Simulation summary

Compound	System	Functional	Remark	Energy relative to adsorbed N [eV]
nitrogen interstitial in the subsurface region of tetragonal WSi2(112) (Si-terminated)	4 N adatoms per cell (4.8 nm⁻²), the most weakly bound one moved to its preferred site between 2.15 and 4.3 Å deep while the rest remain adsorbed	BEEF-vdW on rescaled rev-vdW-DF2 geometries	the same calculation in rev-vdW-DF2 missed its lab check on pure metals	3.17
subsurface interstitial N under the Sc-terminated ScSi(010) surface	axes c < a < b, the most weakly bound atom of an adsorbed layer of 5.2 N atoms/nm² (3 per cell), with the others left on the surface, most stable site up to 2.15 Å deep	r²SCAN+rVV10 on rescaled rev-vdW-DF2 geometries	the same calculation in rev-vdW-DF2 missed its lab check on pure metals	0.44
interstitially dissolved N in the subsurface region of NiAl(110) terminated by Al and Ni	4 N adatoms per cell (5.7 nm⁻²), the most weakly bound one moved to its preferred site between 2.15 and 4.3 Å deep while the rest remain adsorbed	RPBE on rescaled rev-vdW-DF2 geometries	the same calculation in rev-vdW-DF2 missed its lab check on pure metals	0.61